Crystal	Case	Theory	Remark	−k$_B$ d ln k$_{des}$/d(1/T) of the gaseous product at 250 °C [eV]	log10 of the desorption rate constant of the gaseous product in s⁻¹ at 250 °C
amorphous SiO2 with 4.1 OH per nm²	reaction O-H* + InCp → O-In* + CpH (InCp = (cyclopentadienyl)indium), 1.45 nm² cell, gas at 10 Pa	transition-state theory on rev-vdW-DF2//r2SCAN+rVV10	not checked against measurements; one patch of a glass that a learned potential made; the slab has a lower form	0.43	11.7